First-principles data

1. amorphous InGaZnO4 with 6.9 OH per nm², surface Ga atom (bonded to 5 O; 4.4 Å below the adsorbate-free surface's top heavy atom) beside intact adsorbed Si2Cl6, coverage 0.86 per nm²: PBEsol ΔSCF on r²SCAN+rVV10 geometries (remark: its lab check passed, but had no case like this; one small patch, and a learned potential made the glass; the surface is metastable, as it has a lower form; at best metastable, as a reacted form is lower; a bond of the surface opens) ΔBE(Ga 2p3/2) vs. the substrate peak -0.05 eV